DFT results

A surface Ga atom (bonded to 4 O, and to Cl of the adsorbate; 2.1 Å below the adsorbate-free surface's top heavy atom) beside intact adsorbed HfCl4 on InGaZnO4 (amorphous, bare surface) (coverage 0.86 per nm²) was studied in r2SCAN+rVV10 (remark: one small patch, and a learned potential made the glass), where its d_min(Ga–O) equals 1.81 Å, its longest Ga–O bond length equals 1.94 Å and its surface–adsorbate Ga–Cl bond length equals 2.58 Å. The reaction HfCp(NMe2)3 → C11H22HfN3* + H* (by C-H scission; HfCp(NMe2)3 = (cyclopentadienyl)tris(dimethylamido)hafnium) at a full inhibitor layer of ethanol (bound by EtOH → C2H5O* + ½ H2; 5.7 per nm²) on bare Ru(0001) (1.57 nm² cell, gas at 10 Pa) was studied in transition-state theory on rev-vdW-DF2//r2SCAN+rVV10 (remark: not checked against measurements; a product has no bond to the surface, and might desorb; an unconfirmed saddle; the inhibitors move aside, over an unknown barrier; with estimated vibrations), where its log10 of the back-reaction rate constant in s⁻¹ at 250 °C equals 10.9. the loss of one H atom from adsorbed CH3N to the Cu(111) surface, leaving CH2N* and H* was studied in harmonic transition-state theory on RPBE//rev-vdW-DF2, where its log10 kf(200 °C) in s⁻¹ equals 1.0, its log10 kf(300 °C) in s⁻¹ equals 3.1, its log10 kf(400 °C) in s⁻¹ equals 4.5 and its log10(k_rev/s⁻¹) at 300 °C, per site at unit coverages equals 5.1. Within r2SCAN + SOC, Re3N (No. 187) (remark: not checked against measurements) is found to have a λe-ph of 0.502, an a-axis transport EPC constant of 0.541, a λtr along the c axis of 0.544 and a logarithmic mean phonon energy, ω_log of 24.3 meV. Within rev-vdW-DF2//r2SCAN+rVV10, the reaction O-[C3H9Si]* + HfCl4 → O-HfCl3* + [C3H9Si]Cl at a full inhibitor layer of (dimethylamino)trimethylsilane (bound by SiMe3(NMe2) + H* → SiC3H9* + C2H7N; 2.5 per nm²) on amorphous Si2N2O with 1.7 NH2, 3.4 OH and 3.4 NH per nm² (1.18 nm² cell) (remark: not checked against measurements; its edge-sharing tetrahedra may be unusually reactive; one patch of a glass that a learned potential made; the slab has a lower form) is found to have an ETS relative to the separated reactants of 1.57 eV, a ΔE‡ (from the adsorbed state) of 1.84 eV, a reaction energy to the adsorbed products, relative to the separated reactants of 0.39 eV and an E(separated products) − E(separated reactants) of 0.90 eV. Within LAK on r2SCAN geometries, a Zn atom (bonded to 4 O; 3.80 Å from the defect) at an O vacancy holding two H (charge 0; as two H on metals; the missing O was bonded to 2 Ga and 1 Zn; nearest metals Zn at 1.9 Å, Ga at 1.9 Å, Ga at 2.1 Å, Ga at 3.0 Å and Ga at 3.1 Å) in amorphous mixed oxide of indium, gallium and zinc in the atomic proportions 1:1:4 (remark: such values missed their lab check; a learned potential made the glass; includes a lasting rearrangement of the glass) is found to have a ⁶⁷Zn quadrupolar coupling constant C_Q of 15.5 MHz. The reaction O(surface) + 2 HF(g) → 2 F(surface) + H2O(g) on rearranged form of amorphous HfO2 with F, after replacing 3.3 O per nm² by 2 F each (1.20 nm² cell) was studied in RPA@PBEsol//r2SCAN+rVV10 (remark: not checked against measurements; a rebuilt layer, which a real surface needn't reach; one patch of a glass that a learned potential made; the slab may be too thin), where its ΔEr averaged over coverage from 0 to this value equals -1.41 eV. Within CCSD(T)//ωB97X-D3(BJ), dissociative electron attachment to gas-phase NbH2 yielding NbH⁻ + H (remark: not checked against measurements; a ground state's spin is unsure) is found to have an Eth (thermochemical, 0 K) of 1.88 eV. Within r2SCAN+rVV10, t-phase Hf0.5Zr0.5O2 (space group P42/nmc) with 6.25 cation% Ge (clamped to the polar phase's (111) plane at -1% biaxial strain, in its own lowest orientation, one quasi-random Hf15Zr15Ge2O64 cell) (remark: not checked against measurements; the tetragonal cell is distorted, and is tetragonal only on average) is found to have a pseudocubic short-axis length of 5.063 Å, an intermediate pseudo-cubic cell parameter of 5.089 Å and a longest cell edge in the pseudocubic setting of 5.217 Å. a single Rh adatom at an A step (with a square microfacet), with In in every second site of its edge, of Rh(111) was studied in transition-state theory on RPBE with PBEsol's prefactor (remark: the same calculation in r2SCAN+rVV10 missed its lab check on barriers; the added element's arrangement is assumed), where its per-path rate constant for interlayer hopping down the step at 25 °C equals 0.043 s⁻¹, its per-path rate constant for interlayer hopping down the step at 100 °C equals 23 s⁻¹, its per-path rate constant for interlayer hopping down the step at 250 °C equals 31000 s⁻¹ and its per-path rate constant for interlayer hopping down the step at 400 °C equals 1.7e+06 s⁻¹. Within r2SCAN meta-GGA, normal O site near the interface of an amorphous HfO2 film on amorphous InGaZn4O7 (3.7 Å into the amorphous HfO2 from interface 1, total charge +1, reaction: O-H → H on another O, sought towards the channel's middle) (remark: one path at one site in one model; only H's modes are counted; not checked against measurements) is found to have a change in forward barrier height due to zero-point energy, for hydrogen of -0.139 eV, a zero-point vibrational energy (ZPVE) correction to the forward barrier height, deuterium case of -0.098 eV, a ΔE_ZPE,rev (H) of -0.137 eV, a ΔE_ZPE,rev (D) of -0.097 eV, a ΔZPE of reaction for H of -0.002 eV and a reaction-energy shift from zero-point motion for ²H of -0.001 eV. Within r2SCAN + T-matrix and Boltzmann transport, F at an interstitial site in 3C-SiC (No. 216) (charge -1, no free-carrier scattering, 1e20 defects/cm³) (remark: this method missed its lab check on dopants that give free carriers; the defect's scattering is probably a little low; may not be converged in the phonon mesh) is found to have a kL (T = 200 K) of 497 W/(m·K), a kL (T = 400 K) of 233 W/(m·K) and a kL (T = 600 K) of 157 W/(m·K). Within PBEsol on rescaled r2SCAN geometries, Cl interstitial migration in ScAl3 (No. 221) (remark: not checked against measurements) is found to have an Em (3D diffusion, without ZPE) of 0.34 eV and a ZPE-corrected 3D migration barrier (ZPE from r2SCAN) of 0.34 eV. Within r2SCAN meta-GGA, the C-N pair (C_Si–N_O) in quartz (SiO2) (No. 154) (charge -1) (remark: such values missed their lab check) is found to have an O 1s binding energy shift relative to defect-free bulk in the initial-state approximation (single atom 1.8 Å from the defect centre) of -1.05 eV, an oxygen 1s initial-state core-level shift (CLS) in binding energy with respect to the pristine crystal, for the one atom with the lower value among 2 inequivalent types 1.9 Å from the center of the defect of -1.28 eV, an O 1s BE shift vs. defect-free bulk in the initial-state approximation (single atom 1.9 Å from the defect centre, higher-valued of 2 environments at this distance) of -1.20 eV, an O 1s binding energy shift relative to defect-free bulk in the initial-state approximation (single atom 3.0 Å from the defect centre) of -1.18 eV, an O 1s binding energy shift relative to defect-free bulk in the initial-state approximation (single atom 3.2 Å from the defect centre) of -0.85 eV and an O 1s binding energy shift relative to defect-free bulk in the initial-state approximation (single atom 3.3 Å from the defect centre) of -1.25 eV. the gas-phase reaction Zr(NMe2)3(OtBu) → Zr(NMe2)2(OtBu) + NMe2 was studied in PBE0-D3(BJ) (remark: not checked against measurements), where its bond dissociation enthalpy, ΔH_298 equals 350.7 kJ mol⁻¹ and its ΔS(298 K, 1 bar) for the reaction equals 195 J/(mol K). Within BEEF-vdW on rescaled rev-vdW-DF2 geometries, the O_Ir defect 0.6 Å beneath the Si-terminated (011) surface of IrSi (axes b < a < c, O relaxes off the site) (remark: the same calculation in rev-vdW-DF2 missed its lab check on pure metals) is found to have a substitutional formation energy E_f (μ_O from gaseous H2O minus H2, μ_Ir from bulk solid Ir) of 0.67 eV and a segregation energy relative to the equivalent site 3.5 Å below the surface (negative if this site is favored) of -1.43 eV. Within r2SCAN+rVV10, the reaction O-H* + SiH(NMe2)3 → O-SiH(NMe2)2* + HNMe2 (first ligand exchange) on hydroxylated m-ZrO2(-111) with 4.5 bridging OH groups per nm² (1.33 nm² cell) (remark: not checked against measurements; a more strongly bound state lies off this path) is found to have an E_ads before reaction (negative = bound) of -1.08 eV. the reaction Mo(CH2CHCH2)Cp(CO)2* → MoCp(CO)2* + CH2CHCH2* on Mo(110) precovered with 1.7 (Cp) per nm² (1.75 nm² cell) was studied in harmonic transition-state theory on r2SCAN+rVV10//rev-vdW-DF2 (remark: the same calculation in rev-vdW-DF2 missed its lab check on clean surfaces' barriers; an adsorbed state may be short-lived; no saddle, as the path falls straight to the products; may be too fast, as any rise to the separated fragments isn't counted), where its log10 kf(200 °C) in s⁻¹ equals 12.4, its log10 kf(300 °C) in s⁻¹ equals 12.5 and its log10 kf(400 °C) in s⁻¹ equals 12.6. Rh on a lattice site in diamond-cubic Ge (at the measured lattice, charge +1) was studied in r2SCAN meta-GGA (remark: such values missed their lab check; one k-point can split like atoms by about 0.3 eV), where its initial-state Ge 2p core-level binding energy shift relative to the pristine crystal, averaged over 3 atoms at 2.4 Å from the defect center (lower value of 2 inequivalent site types at that distance) equals 0.09 eV, its Ge 2p BE shift vs. defect-free bulk in the initial-state approximation (single atom 2.4 Å from the defect centre, higher-valued of 2 environments at this distance) equals 0.17 eV, its Ge 2p ΔBE (initial state, defective minus perfect crystal, 3-atom average at 3.9 Å from the defect center) equals 0.15 eV and its Ge 2p ΔBE (initial state, defective minus perfect crystal, 8-atom average at 4.0 Å from the defect center) equals 0.16 eV. Within r2SCAN+rVV10, the reaction Ga (adatom) + Si (top layer) → Ga (top layer) + Si (adatom) (an adatom's exchange into the top layer) on biaxially strained (+1.5%) clean Si(001)-(2×1) (2.44 nm² cell) (remark: a bare dimer is flat rather than buckled in some state; its electronic state is in doubt; on this stretched face a flat dimer may be lower) is found to have a ΔZPE‡ of -0.02 eV. the bcc Mo(110) / P-3m1 Pt2Al3(11-20) junction (listed from the bottom up, matched at 11:2 surface cells, strained by up to 0.6%, each crystal's close-packed rows turned from the last one's by 9°) was studied in PBEsol + Landauer transport (remark: the same calculation in r2SCAN missed its lab check on sharp joins of pure metals; an idealized interface), where its ASR (area-specific resistance) equals 2.30 fΩ m², its average reflection probability R for electrons incident from the lower Mo side equals 77.8 %, its mean interface reflection probability for electrons from the upper Pt2Al3 equals 44.5 % and its Landauer conductance per unit area equals 0.2657 ×10¹⁵ S/m². Within LAK on r2SCAN geometries, a Zn atom (bonded to 4 O; 3.94 Å from the defect) at an O vacancy holding one H (charge -1; as H on metal; the missing O was bonded to 1 In and 3 Zn; nearest metals In at 1.4 Å, Zn at 1.8 Å, Zn at 2.1 Å, Zn at 2.7 Å and Zn at 3.3 Å) in amorphous In-Zn-O with In:Zn = 1:3 (remark: such values missed their lab check; a learned potential made the glass; it may ionize in a larger cell; metals trap two of the electrons, and in HSE06 such forms are almost never as stable as charge +1) is found to have a ⁶⁷Zn quadrupolar coupling constant C_Q of 16.5 MHz. Within ωB97M-V/SMD//B3LYP-D4 with no outer waters, aqueous [Cu(C3H4N2)2(H2O)4]²⁺ (octahedral, doublet, ligand bound by 2 ring N, protonated at ring N ×2; ligand, in any protonation state: imidazole) is found to have an IAO net charge q(Cu) of 1.39 e, a mean intrinsic atomic orbital charge per imidazole ligand of 0.17 e, an average net charge per water ligand from IAO population analysis of 0.07 e, a max q_IAO(H) of 0.436 e and a Cu spin population of 0.75. Within HSE06 hybrid DFT, interstitial H next to interstitial O in alpha-Al2O3 (R-3c) (charge 0, spin 1/2, about C1 symmetry, nucleus: Al with 6 O at 1.84 to 2.06 Å, 1.89 Å from the atom with the most spin) (remark: this charge is never the stable one; the sign means little, as η is near 1) is found to have a ²⁷Al CQ of -5.42 MHz and a quadrupole asymmetry parameter of 0.95.